{"formula": "tetragonal zirconia", "case": "N atom occupying an O lattice site, N doping level: 25%", "xc": "revPBE", "net spin magnetic moment per cell [μB]": 1, "highest spin magnetic moment among all atomic sites [μB]": 0.654}
{"formula": "Hf2TiVO8", "sg": "Cmm2, #35", "case": "neutral vacancy on the O sublattice (site 2 of 4), cell size N_atoms = 24", "xc": "DFT-PBEsol", "net spin magnetic moment per cell [μB]": 4}
{"formula": "ScIn2Al3N6", "sg": "P3m1, #156", "case": "neutral vacancy on the Al sublattice (site 1 of 3), cell size N_atoms = 36", "xc": "DFT-PBEsol", "remark": "doubtful: the moment doesn't fit the electron count, so bands are partly filled on this k-mesh", "net spin magnetic moment per cell [μB]": 2.84, "highest spin magnetic moment among all atomic sites [μB]": 0.472}
{"formula": "beta-chromium phosphate", "case": "Sn atom occupying a P lattice site, Sn doping level: 25%", "xc": "PBEsol+U", "remark": "not the ground state", "net spin magnetic moment per cell [μB]": 11, "highest spin magnetic moment among all atomic sites [μB]": 2.883}
{"formula": "InAl3N4", "sg": "P3m1, #156", "case": "Si atom occupying an Al lattice site (site 1 of 3), Si doping level: 8.33%", "xc": "DFT-PBE", "remark": "doubtful", "net spin magnetic moment per cell [μB]": 0.122, "highest spin magnetic moment among all atomic sites [μB]": 0.008}
{"formula": "Hf3Si3N8", "sg": "R3, #146", "case": "C atom occupying a N lattice site (next to 3 Si), C doping level: 6.25%", "xc": "DFT-PBE", "net spin magnetic moment per cell [μB]": 1, "highest spin magnetic moment among all atomic sites [μB]": 0.421}
{"formula": "L12 Fe3Pt", "sg": "Pm-3m, #221", "case": "neutral vacancy on the Pt sublattice, cell size N_atoms = 32", "xc": "DFT-PBEsol", "remark": "doubtful", "net spin magnetic moment per cell [μB]": 67.29}
{"formula": "open-framework silicon (Si24)", "case": "neutral Si vacancy (site 1 of 3), cell size N_atoms = 60", "xc": "DFT-r2SCAN", "remark": "doubtful: the moment doesn't fit the electron count, so bands are partly filled on this k-mesh", "net spin magnetic moment per cell [μB]": 1.493, "highest spin magnetic moment among all atomic sites [μB]": 0.161}
{"formula": "β-silicon nitride", "sg": "P63/m, #176", "case": "C atom occupying a N lattice site (site 1 of 2), substituted fraction x = 1/16", "xc": "revPBE", "net spin magnetic moment per cell [μB]": 1, "highest spin magnetic moment among all atomic sites [μB]": 0.544}
{"formula": "Sc3Al2GaN6", "sg": "R3, #146", "case": "neutral vacancy on the Sc sublattice, cell size N_atoms = 24", "xc": "r2SCAN+D3(BJ)", "net spin magnetic moment per cell [μB]": 3, "highest spin magnetic moment among all atomic sites [μB]": 0.601}
{"formula": "Ga5AlP3As3", "sg": "P1, #1", "case": "neutral Al-on-P antisite defect (site 3 of 3), cell size N_atoms = 36", "xc": "DFT-PBE", "net spin magnetic moment per cell [μB]": 0.000, "highest spin magnetic moment among all atomic sites [μB]": 0.000}
{"formula": "AlB5N6", "sg": "P31m, #157", "case": "neutral vacancy on the B sublattice (site 2 of 2), cell size N_atoms = 36", "xc": "PBE+D3(BJ)", "net spin magnetic moment per cell [μB]": 3, "highest spin magnetic moment among all atomic sites [μB]": 0.464}
{"formula": "Ga5Al3As8", "sg": "P3m1, #156", "case": "neutral vacancy on the Ga sublattice (site 3 of 5), cell size N_atoms = 48", "xc": "DFT-r2SCAN", "remark": "doubtful: the moment doesn't fit the electron count, so bands are partly filled on this k-mesh", "net spin magnetic moment per cell [μB]": 1.667, "highest spin magnetic moment among all atomic sites [μB]": 0.148}
{"formula": "MgZnO2", "sg": "P-4m2, #115", "case": "neutral vacancy on the Zn sublattice, cell size N_atoms = 32", "xc": "DFT-PBE", "net spin magnetic moment per cell [μB]": 2, "highest spin magnetic moment among all atomic sites [μB]": 0.182}
{"formula": "RbMo3Te3", "sg": "P63/m, #176", "case": "Ba atom occupying a Rb lattice site, substituted fraction x = 1/4", "xc": "DFT-HSE06", "remark": "doubtful", "net spin magnetic moment per cell [μB]": 2.999}
{"formula": "Ga6AsN5", "sg": "P31m, #157", "case": "Pb atom occupying a Ga lattice site (site 2 of 3), substituted fraction x = 1/18", "xc": "DFT-PBEsol", "remark": "doubtful", "net spin magnetic moment per cell [μB]": 0.926}
{"formula": "GaAl5Sb6", "sg": "Pm, #6", "case": "neutral vacancy on the Sb sublattice (site 3 of 6), cell size N_atoms = 24", "xc": "PBE+D3(BJ)", "remark": "doubtful", "net spin magnetic moment per cell [μB]": 0.323, "highest spin magnetic moment among all atomic sites [μB]": 0.067}
{"formula": "wurtzite magnesium oxide", "sg": "P63mc, #186", "case": "N atom occupying an O lattice site, N doping level: 2.78%", "xc": "PBEsol+D3(BJ)", "net spin magnetic moment per cell [μB]": 1, "highest spin magnetic moment among all atomic sites [μB]": 0.497}
{"formula": "bismuth sulfide", "case": "Sb atom occupying a S lattice site (3-fold site) in a sheet, substituted fraction x = 1/18", "xc": "DFT (LDA)", "net spin magnetic moment per cell [μB]": 1, "highest spin magnetic moment among all atomic sites [μB]": 0.689}
{"formula": "Ge3Si3N8", "sg": "P-6, #174", "case": "C atom occupying a N lattice site (next to 1 Ge and 2 Si), C doping level: 12.5%", "xc": "RPBE+D3", "net spin magnetic moment per cell [μB]": 1, "highest spin magnetic moment among all atomic sites [μB]": 0.234}
{"formula": "arsenic triselenide", "case": "neutral vacancy on the As sublattice in a sheet, cell size N_atoms = 30", "xc": "DFT-PBEsol", "net spin magnetic moment per cell [μB]": 1, "highest spin magnetic moment among all atomic sites [μB]": 0.217}
{"formula": "wurtzite AlN", "sg": "P63mc", "case": "Pb substituting for Al, under +1% of biaxial strain in the (0001) plane, 4.17% Pb", "xc": "PBE+rVV10L", "net spin magnetic moment per cell [μB]": 0.983, "highest spin magnetic moment among all atomic sites [μB]": 0.150}
{"formula": "In2GaAlP4", "sg": "R3m, #160", "case": "Hg atom occupying an Al lattice site, substituted fraction x = 1/4", "xc": "DFT-PBE", "remark": "doubtful", "net spin magnetic moment per cell [μB]": 0.334, "highest spin magnetic moment among all atomic sites [μB]": 0.025}
{"formula": "CaSi2", "sg": "P4332", "case": "neutral Ca vacancy, 24-atom cell", "xc": "HSEsol", "remark": "doubtful", "net spin magnetic moment per cell [μB]": 0.000}